Computed values

* Y2H2SeS3 (space group No. 6), -0.75% uniaxial strain parallel to [010]: PET-OMat-S+D3(BJ) (machine-learned potential) average volume per atom 21 A^3/atom
* ordered Cd0.6Zn0.4Se0.2Te0.8 (space group No. 119): r²SCAN (remark: without LO-TO splitting) highest Γ-point phonon frequency 192 cm⁻¹
* TiNi5 (space group Cmmm): HSE03 calculated VBM–CBM gap 0.0 eV
* Ti2N (space group No. 58), keeping the Hf2N lattice: HSE06 (remark: without LO-TO splitting) highest Γ-point phonon frequency 385 cm⁻¹
* ZnSr3O4 (space group No. 65): revTPSS (remark: doubtful: it includes the strain energy of another functional's geometry) formation energy -2.3 eV/atom
* ordered AgGa0.5Al0.5Se2 (space group No. 121): HSE06 formation energy -0.6 eV/atom
* NbPd2Pt (space group P4/mmm): LDA D(E) averaged from about 0.2 eV below to about 0.2 eV above E_F 1.410 states/eV per atom, Fermi-surface average of v_F 2.401 10⁵ m/s
* ordered Ba0.5Sr0.5Sc2InGa (space group No. 38): r2SCAN+rVV10+SOC D(E) averaged from about 0.2 eV below to about 0.2 eV above E_F 1.004 states/eV per atom
* K2ZnCl4 (space group I4/mmm), on the lattice of Rb2ZnCl4: PET-OMat-S (machine-learned potential) min. optical phonon freq. at Γ (imag. as negative) 20.07 cm⁻¹
* ordered LaIn0.5Ga1.5Al2 (space group No. 38), -0.8% uniaxial strain parallel to [001]: HSE06 average volume per atom 21 A^3/atom
* WOCl4 (space group I4), +0.5% biaxial strain in the (001) plane: HSE06 calculated VBM–CBM gap 2.6 eV
* In4ZrY (space group No. 216): PBEsol bulk modulus 81 GPa